First-principles data

When a (110) film of Mg2AuAg (about 9 Å thick) is calculated with HSEsol (remark: doubtful), the work function is 4.05 eV.

We ran PBEsol on an Y$_{2}$TeS(11-20) slab in R3m (9.9 Å thick film) and found that its work function is 3.22 eV.

We ran vdW-DF2 on a Zr$_{8}$CN$_{2}$(001) slab in C2/m (9.7 Å thick film) and found that its work function is 3.34 eV.

We ran rev-vdW-DF2 on a 2D sheet of WSeTe in C2/m (2L) and found that its work function is 4.81 eV.

When a ScHf$_{3}$Pt$_{2}$(010) slab in Pmc2$_{1}$ (8.1 Å thick film) is calculated with MS0, the work function is 3.60 eV.

When a (001) film of Sc3Ir2Ga4 (about 14 Å thick (on the ordered crystal's own axes)) is calculated with PBEsol, the work function is 4.19 eV.

When a (110)-oriented slab of AuZn$_{2}$Ga (thickness ≈ 7 Å, Ni substituted for the outermost Au) is calculated with rMS-RPBEl, the work function is 4.34 eV.

We ran PBEsol on the (110) surface of ZrTiPdIn in P4mm (10.6 Å film) and found that its work function is 4.09 eV.

When a CaMgAl(10-10) slab in P-62m (6.8 Å thick film) is calculated with HSE06, the work function is 2.88 eV.

We ran HSE06 on a ScAuAgGa(110) slab in F-43m (4.6 Å thick film) and found that its work function is 3.99 eV.

When a URuB$_{4}$(010) slab in Cmmm (14.0 Å thick film) is calculated with HSE06, the work function is 3.29 eV.

When a ZrIn$_{2}$Al(100) slab in I4/mmm (6.2 Å thick film) is calculated with HSE06, the work function is 4.21 eV.

We ran HSE12s on a RhPt$_{3}$(11-20) slab in R-3m (8.2 Å thick film) and found that its work function is 5.34 eV.

When a Mo$_{3}$Co$_{3}$Al$_{2}$(10-10) slab in R32 (4.0 Å thick film) is calculated with r2SCAN+rVV10, the work function is 4.35 eV.

We ran PBEsol on a CoNiSn$_{4}$(11-20) slab in R-3m (8.7 Å thick film) and found that its work function is 4.56 eV.

When the (110) surface of Ag9Cu in P4/mmm (4.1 Å film) is calculated with LDA, the work function is 4.94 eV.

We ran r2SCAN on a Sr$_{2}$AuCu(100) slab in P2$_{1}$/m (11.5 Å thick film) and found that its work function is 2.95 eV.

When a Ca$_{3}$Ag$_{2}$Zn(110) slab in P4/mmm (10.2 Å thick film) is calculated with PBEsol, the work function is 2.94 eV.

We ran HSE06 on a ScMnGe(001) slab in I4/mmm (6.7 Å thick film) (remark: doubtful: the cells may be in different spin or electronic states, so their differences needn't come from the stated change) and found that its work function is 2.71 eV.

We ran HSE06 on the (001) surface of Ag4Cu in C2/c (9.2 Å film) and found that its work function is 4.40 eV.

When a Ta$_{3}$W$_{3}$Mo(11-20) slab in R3m (4.5 Å thick film) is calculated with r2SCAN, the work function is 4.60 eV.

We ran HSE06 on a sheet of VMn3Te8 and found that its work function is 5.21 eV.

When an Au$_{2}$AgIn(100) slab in I-4m2 (10.2 Å thick film) is calculated with LDA, the work function is 4.78 eV.

We ran rev-vdW-DF2 on a BaAs$_{3}$(010) slab in P2$_{1}$/c (15.7 Å thick film) and found that its work function is 3.99 eV.

When a Ba$_{2}$Pb(001) slab in Pnma (10.6 Å thick film) is calculated with SG4, the work function is 2.10 eV.

We ran vdW-DF3-opt2 on a Sc$_{2}$Ni$_{2}$Si(010) slab in C2/c (5.0 Å thick film) and found that its work function is 3.85 eV.

We ran r2SCAN on a Hf$_{2}$CuSi$_{4}$(001) slab in Cmcm (9.1 Å thick film) and found that its work function is 4.46 eV.

We ran r2SCAN on a (010) film of La6Ag5Al (about 8 Å thick ({110} on the underlying cubic axes), with Au for the outermost Ag) and found that its work function is 2.94 eV.

When a Hf$_{2}$Zr$_{2}$TiN$_{5}$(110) slab in I4mm (9.0 Å thick film) is calculated with PBEsol, the work function is 2.29 eV.

When a Pt$_{3}$CuAl$_{6}$(11-20) slab in P3m1 (8.4 Å thick film) is calculated with HSE06, the work function is 4.74 eV.

When a (110)-oriented slab of TaNbSi (t$_{film}$ ≈ 9 Å, surface ∥ parent {112}_tet, Hf replacing the outermost Ta) is calculated with HSE06, the work function is 3.63 eV.

We ran OFR2 on the (010) surface of Rh5Si3 in Pbam (10.1 Å film) and found that its work function is 4.30 eV.